Computed values

Formula; Space group; Case; Method; Result
In3Ga5Se5S3; P3m1; -; PET-OMat-S+D3(BJ) (machine-learned potential); lowest optical phonon frequency at Γ (imaginary shown as negative) 12.70 cm^-1
Sr2WTiO6; C2/m; -; GGA-PBEsol; lowest optical phonon frequency at Γ (imaginary shown as negative) 22.75 cm^-1
Na2ThSb2; P-3m1; +2.25% shear, axes [1-100] and [11-20]; HSE; calculated E_gap 1.17 eV
KNaPuCl6; Cm; +3% biaxial strain in the (001) plane, other dimensions held; GGA-PBEsol; net spin moment 0.44 μB per atom
Pb3MgSe4; R-3m; [1-100] axis strained uniaxially by +0.75%; GGA-PBEsol; "E_strain 0.256 meV/atom; axial stress under uniaxial loading (tensile positive) 0.430 GPa"
Hf2TiNi4Ge4; Immm; uniaxially strained by +1.6% along [010], zero transverse strain; MACE-MPA-0 (machine-learned potential); "E_strain 2.598 meV/atom; axial stress under uniaxial loading (tensile positive) 3.481 GPa"
Sr2AuZn; P2_1/m; (001) in-plane biaxial strain of -0.75%; BEEF-vdW; average DOS within approximately ±0.2 eV of the Fermi level 0.681 states/eV per atom
Ti5CrSn2O; Cm; -; optB88-vdW; average DOS within approximately ±0.2 eV of the Fermi level 0.877 states/eV per atom